Relaxed structures from a DFT study of these cases:
- atomic Si on the stepped Mo(321) surface; 1.8 Si atoms/nm²
- subsurface interstitial Si under the stepped Mo(321) surface; 1.8 Si atoms/nm²
- inward diffusion of Si at the stepped Mo(321) surface; 1.8 Si atoms/nm²
- outward diffusion of Si at the stepped Mo(321) surface; 1.8 Si atoms/nm²
- the transition state for diffusion of Si into the stepped Mo(321) surface; 1.8 Si atoms/nm²

They can include metastable forms, forms that only their symmetry keeps from distorting, and reference structures, such as a clean host or a free molecule. Many lattices were held, and may come from another functional. Learned potentials proposed many of the starting structures, and made any amorphous part.

A slab (39 Mo and 1 Si atoms), relaxed in rev-vdW-DF2 with the first 12 atoms held:
40
Lattice="8.1806 0 0 -3.6358 6.802 0 0 0 23.6" pbc="T T F"
Mo 0.909 1.943 5.5
Mo 3.636 1.943 5.5
Mo 6.363 1.943 5.5
Mo 0 4.373 6.341
Mo 2.727 4.373 6.341
Mo 5.454 4.373 6.341
Mo 0 0 7.183
Mo 2.727 0 7.183
Mo 5.454 0 7.183
Mo -0.909 2.429 8.025
Mo 1.818 2.429 8.025
Mo 4.545 2.429 8.025
Mo -1.849 4.846 8.806
Mo 0.875 4.845 8.806
Mo 3.608 4.847 8.803
Mo 0.884 0.467 9.686
Mo 3.609 0.469 9.685
Mo 6.34 0.47 9.679
Mo -0.019 2.91 10.532
Mo 2.717 2.906 10.523
Mo 5.442 2.911 10.528
Mo 1.814 5.328 11.345
Mo -0.91 5.348 11.391
Mo 4.555 5.336 11.376
Mo 1.82 0.982 12.24
Mo 4.554 0.969 12.231
Mo 7.285 0.97 12.217
Mo 0.911 3.412 13.041
Mo 3.649 3.372 13.056
Mo 6.372 3.372 13.078
Mo 2.654 5.803 13.799
Mo -0.064 5.82 13.91
Mo -2.754 5.82 13.97
Mo 5.414 1.365 14.702
Mo -0.046 1.452 14.71
Mo 2.675 1.464 14.652
Mo -0.93 3.843 15.408
Mo 1.774 3.923 15.405
Mo 4.524 3.867 15.409
Si 3.699 6.235 16.065

A slab (39 Mo and 1 Si atoms), relaxed in rev-vdW-DF2 with the first 12 atoms held:
40
Lattice="8.1806 0 0 -3.6358 6.802 0 0 0 23.6" pbc="T T F"
Mo 0.909 1.943 5.5
Mo 3.636 1.943 5.5
Mo 6.363 1.943 5.5
Mo 0 4.373 6.341
Mo 2.727 4.373 6.341
Mo 5.454 4.373 6.341
Mo 0 0 7.183
Mo 2.727 0 7.183
Mo 5.454 0 7.183
Mo -0.909 2.429 8.025
Mo 1.818 2.429 8.025
Mo 4.545 2.429 8.025
Mo -1.844 4.844 8.798
Mo 0.876 4.846 8.822
Mo 3.605 4.846 8.808
Mo 0.885 0.478 9.669
Mo 3.615 0.469 9.684
Mo 6.333 0.477 9.683
Mo -0.015 2.917 10.525
Mo 2.713 2.904 10.52
Mo 5.449 2.892 10.524
Mo 4.535 5.32 11.304
Mo -0.909 5.348 11.395
Mo 1.812 5.348 11.382
Mo 7.299 0.942 12.239
Mo 1.844 1.009 12.19
Mo 4.561 0.978 12.26
Mo 3.653 3.428 13.04
Mo -1.793 3.37 13.054
Mo 0.937 3.404 13.064
Si -2.791 5.798 13.638
Mo 2.673 5.833 13.941
Mo -0.033 5.829 13.953
Mo -0.017 1.376 14.693
Mo 2.677 1.398 14.706
Mo 5.386 1.446 14.705
Mo 4.494 3.894 15.333
Mo 1.76 3.819 15.406
Mo -0.967 3.91 15.376
Mo -2.326 6.306 15.924

A slab (39 Mo and 1 Si atoms), relaxed in rev-vdW-DF2 with the first 12 atoms held:
40
Lattice="8.1806 0 0 -3.6358 6.802 0 0 0 23.6" pbc="T T F"
Mo 0.909 1.943 5.5
Mo 3.636 1.943 5.5
Mo 6.363 1.943 5.5
Mo 0 4.373 6.341
Mo 2.727 4.373 6.341
Mo 5.454 4.373 6.341
Mo 0 0 7.183
Mo 2.727 0 7.183
Mo 5.454 0 7.183
Mo -0.909 2.429 8.025
Mo 1.818 2.429 8.025
Mo 4.545 2.429 8.025
Mo 0.884 4.846 8.803
Mo 3.608 4.848 8.809
Mo -1.846 4.852 8.824
Mo 0.872 0.475 9.702
Mo 3.614 0.478 9.673
Mo 6.338 0.468 9.682
Mo -0.011 2.905 10.522
Mo 2.711 2.918 10.531
Mo 5.43 2.913 10.52
Mo -0.918 5.332 11.321
Mo 1.826 5.338 11.377
Mo 4.534 5.356 11.398
Mo 1.838 0.957 12.226
Mo 4.561 0.964 12.19
Mo 7.265 0.992 12.258
Mo 6.352 3.413 13.024
Mo 0.934 3.388 13.068
Mo 3.66 3.375 13.071
Mo -0.062 5.785 13.797
Mo -2.783 5.844 13.919
Mo 2.707 5.879 14
Mo 0.011 1.469 14.644
Mo 2.773 1.456 14.683
Si 5.492 1.49 14.738
Mo -1.011 3.836 15.4
Mo 4.512 3.883 15.39
Mo 1.736 3.952 15.455
Mo 0.689 6.184 16.019

A slab (39 Mo and 1 Si atoms), relaxed in rev-vdW-DF2 with the first 12 atoms held:
40
Lattice="8.1806 0 0 -3.6358 6.802 0 0 0 23.6" pbc="T T F"
Mo 0.909 1.943 5.5
Mo 3.636 1.943 5.5
Mo 6.363 1.943 5.5
Mo 0 4.373 6.341
Mo 2.727 4.373 6.341
Mo 5.454 4.373 6.341
Mo 0 0 7.183
Mo 2.727 0 7.183
Mo 5.454 0 7.183
Mo -0.909 2.429 8.025
Mo 1.818 2.429 8.025
Mo 4.545 2.429 8.025
Mo -1.788 4.777 8.793
Mo 3.577 4.845 8.767
Mo 0.911 4.887 8.874
Mo 0.597 0.039 9.618
Mo 3.691 0.443 9.683
Mo 6.295 0.562 9.79
Si 1.832 1.717 10.34
Mo 5.534 3.017 10.638
Mo -0.043 3.109 10.686
Mo 3.032 3.507 10.845
Mo -0.872 5.486 11.535
Mo 1.811 5.6 11.597
Mo 4.626 5.5 11.716
Mo 7.336 1.122 12.429
Mo 4.617 1.179 12.437
Mo 1.915 1.14 12.628
Mo -1.726 3.578 13.268
Mo 0.988 3.605 13.292
Mo 3.734 3.58 13.38
Mo 0.068 6.006 14.141
Mo -2.678 5.994 14.231
Mo 2.771 6.029 14.177
Mo -0.019 1.628 14.883
Mo 2.727 1.614 14.949
Mo 5.467 1.61 14.861
Mo -0.877 4.015 15.6
Mo 1.838 4.04 15.622
Mo 4.609 4.027 15.664

A slab (39 Mo and 1 Si atoms), relaxed in rev-vdW-DF2 with the first 12 atoms held:
40
Lattice="8.1806 0 0 -3.6358 6.802 0 0 0 23.6" pbc="T T F"
Mo 0.909 1.943 5.5
Mo 3.636 1.943 5.5
Mo 6.363 1.943 5.5
Mo 0 4.373 6.341
Mo 2.727 4.373 6.341
Mo 5.454 4.373 6.341
Mo 0 0 7.183
Mo 2.727 0 7.183
Mo 5.454 0 7.183
Mo -0.909 2.429 8.025
Mo 1.818 2.429 8.025
Mo 4.545 2.429 8.025
Mo -1.856 4.848 8.799
Mo 0.866 4.836 8.796
Mo 3.596 4.856 8.829
Mo 0.889 0.475 9.671
Mo 3.623 0.454 9.704
Mo 6.352 0.488 9.668
Mo -0.003 2.941 10.523
Mo 2.719 2.908 10.507
Mo 5.436 2.909 10.522
Si 1.792 5.326 11.266
Mo -0.944 5.346 11.365
Mo 4.568 5.338 11.365
Mo 1.824 0.983 12.224
Mo 4.544 0.963 12.209
Mo 7.27 0.953 12.183
Mo 0.899 3.398 13.022
Mo 3.645 3.384 13.035
Mo 6.368 3.384 13.062
Mo 2.665 5.82 13.79
Mo -2.753 5.821 13.948
Mo -0.063 5.816 13.871
Mo -0.071 1.402 14.684
Mo 2.68 1.431 14.651
Mo 5.394 1.43 14.699
Mo -0.94 3.831 15.383
Mo 1.751 3.852 15.358
Mo 4.473 3.923 15.41
Mo 3.376 6.273 16.034

A slab (39 Mo and 1 Si atoms), relaxed in rev-vdW-DF2 with the first 12 atoms held:
40
Lattice="8.1806 0 0 -3.6358 6.802 0 0 0 23.6" pbc="T T F"
Mo 0.909 1.943 5.5
Mo 3.636 1.943 5.5
Mo 6.363 1.943 5.5
Mo 0 4.373 6.341
Mo 2.727 4.373 6.341
Mo 5.454 4.373 6.341
Mo 0 0 7.183
Mo 2.727 0 7.183
Mo 5.454 0 7.183
Mo -0.909 2.429 8.025
Mo 1.818 2.429 8.025
Mo 4.545 2.429 8.025
Mo 0.875 4.849 8.815
Mo 3.606 4.849 8.815
Mo -1.847 4.852 8.815
Mo 0.881 0.469 9.707
Mo 3.617 0.472 9.677
Mo 6.338 0.468 9.683
Mo -0.017 2.924 10.523
Mo 2.714 2.92 10.51
Mo 5.443 2.917 10.515
Mo -0.886 5.337 11.389
Mo 1.829 5.348 11.387
Mo 4.548 5.345 11.384
Mo 1.81 0.948 12.179
Mo 4.553 0.956 12.213
Mo 7.259 0.985 12.24
Mo 0.914 3.392 13.045
Mo 3.639 3.386 12.982
Mo 6.362 3.392 13.072
Mo 0.012 5.819 13.949
Mo -2.697 5.89 13.879
Mo 2.718 5.818 13.951
Mo -0.032 1.441 14.634
Mo 2.737 1.488 14.641
Si 5.467 1.356 14.737
Mo -0.942 3.769 15.39
Mo 1.765 3.8 15.436
Mo 4.5 3.87 15.373
Mo 3.884 2.014 16.658

A slab (39 Mo and 1 Si atoms), relaxed in rev-vdW-DF2 with the first 12 atoms held:
40
Lattice="8.1806 0 0 -3.6358 6.802 0 0 0 23.6" pbc="T T F"
Mo 0.909 1.943 5.5
Mo 3.636 1.943 5.5
Mo 6.363 1.943 5.5
Mo 0 4.373 6.341
Mo 2.727 4.373 6.341
Mo 5.454 4.373 6.341
Mo 0 0 7.183
Mo 2.727 0 7.183
Mo 5.454 0 7.183
Mo -0.909 2.429 8.025
Mo 1.818 2.429 8.025
Mo 4.545 2.429 8.025
Mo -1.843 4.846 8.803
Mo 0.882 4.847 8.811
Mo 3.608 4.845 8.821
Mo 0.883 0.473 9.67
Mo 3.611 0.472 9.695
Mo 6.328 0.474 9.691
Mo -0.01 2.908 10.517
Mo 2.705 2.914 10.541
Mo 5.442 2.912 10.514
Mo 4.534 5.335 11.34
Mo -0.902 5.349 11.36
Mo 1.816 5.354 11.385
Mo 1.825 0.966 12.221
Mo 4.562 0.976 12.246
Mo 7.292 0.951 12.226
Mo 3.628 3.416 13.048
Mo 6.361 3.364 12.985
Mo 0.89 3.41 13.094
Mo -2.735 5.788 13.84
Mo 2.688 5.839 13.942
Mo 0.019 5.852 13.961
Mo 0.018 1.411 14.741
Mo 2.692 1.435 14.708
Mo 5.459 1.504 14.687
Si -0.962 3.838 15.427
Mo 1.746 3.825 15.385
Mo 4.508 3.879 15.352
Mo -1.933 6.342 16.036

A slab (39 Mo and 1 Si atoms), relaxed in rev-vdW-DF2 with the first 12 atoms held:
40
Lattice="8.1806 0 0 -3.6358 6.802 0 0 0 23.6" pbc="T T F"
Mo 0.909 1.943 5.5
Mo 3.636 1.943 5.5
Mo 6.363 1.943 5.5
Mo 0 4.373 6.341
Mo 2.727 4.373 6.341
Mo 5.454 4.373 6.341
Mo 0 0 7.183
Mo 2.727 0 7.183
Mo 5.454 0 7.183
Mo -0.909 2.429 8.025
Mo 1.818 2.429 8.025
Mo 4.545 2.429 8.025
Mo -1.849 4.846 8.799
Mo 0.874 4.843 8.807
Mo 3.608 4.838 8.815
Mo 0.874 0.47 9.707
Mo 3.611 0.466 9.671
Mo 6.33 0.459 9.665
Mo 0.001 2.928 10.506
Mo 2.718 2.914 10.512
Mo 5.45 2.901 10.536
Mo -0.898 5.338 11.371
Mo 4.565 5.328 11.357
Mo 1.848 5.375 11.386
Si 7.263 0.945 12.115
Mo 1.84 0.956 12.217
Mo 4.519 0.97 12.208
Mo 0.897 3.37 13.002
Mo 3.635 3.401 13.049
Mo 6.353 3.394 13.035
Mo -2.736 5.805 13.886
Mo -0.022 5.799 13.927
Mo 2.74 5.854 13.868
Mo 5.405 1.44 14.582
Mo -0.042 1.457 14.604
Mo 2.709 1.388 14.733
Mo -0.957 3.85 15.432
Mo 1.724 3.819 15.427
Mo 4.531 3.782 15.368
Mo 1.005 1.941 16.695
